BaBr2F8 (barium tetrafluorobromate) [No. 82], S_F (site 2 of 4), 1/32 substitution by PBEsol → total spin moment m_s of the cell 1 Bohr magnetons, maximum spin magnetic moment on a single atom 0.430 Bohr magnetons
CdCu2S4Si [No. 121], Bi_Cd, 1/5 substitution by mBEEF → total spin moment m_s of the cell 1 Bohr magnetons, maximum spin magnetic moment on a single atom 0.353 Bohr magnetons
LiNbO6Sc2 [No. 146], Ti_Nb, 1/4 substitution by PBEsol+U → total spin moment m_s of the cell 1 Bohr magnetons
ZrS3 [P21/m], Fe substituting for S (site 1 of 3), 4.17% Fe by rVV10 → total spin moment m_s of the cell 2 Bohr magnetons, maximum spin magnetic moment on a single atom 2.110 Bohr magnetons